DFT results

formula  case  functional  remark  shortest bond length Al-O [Å]  longest bond length Al-O [Å]  bond length Al-P (to the adsorbate) [Å]
OH-terminated amorphous Al₂O₃ (7.2 OH nm⁻²)  surface Al atom (bonded to 5 O, and to P of the adsorbate; 2.0 Å below the adsorbate-free surface's top heavy atom) beside intact adsorbed PH3, coverage 0.90 per nm²  r²SCAN+rVV10  one small patch, and a learned potential made the glass; the surface is metastable, as it has a lower form  1.82  2.00  2.64